Computed values

1. (010) Ca2Fe3O8 surface (P-1, No. 2), O termination above O and Fe, from the bulk band edges: DFT-HSE06 ionization energy 6.5 eV
2. (100) L10 MnGa surface, half a layer of Ga termination above Mn: DFT-r2SCAN surface energy per unit area 1.4 J/m²
3. Zr5Ti7O24 (Pc, No. 7), interstitial hydrogen, growth conditions most conducive to defect formation: r²SCAN with HSE06 band edges (remark: further charges may be stable) formation energy with the Fermi level at midgap 0.31 eV
4. Fe0.5La0.5Pd3 (Pm-3m), random alloy: DFT-r2SCAN average Fe–Pd bond length 2.78 Å, average La–Pd bond length 2.94 Å
5. (100) CaMo2O4 surface (Fd-3m, No. 227), half a layer of Mo termination above 2 O, from the bulk band edges: r²SCAN+U ionization energy 4.1 eV
6. haradaite (SrVSi2O7): r²SCAN+U E above hull 0.0 meV atom⁻¹, density ρ 3.74 g/cm³ [measured: density = 3.8 g/cm³ (haradaite)]
7. (01-15) delafossite CuScO2 surface (R-3m, No. 166), half a layer of ScO2 termination above Cu: DFT-r2SCAN surface energy per unit area 1.3 J/m²
8. (112) TiAl3-type VPd3 surface, VPd3 termination above VPd3: DFT-r2SCAN surface energy per unit area 1.7 J/m²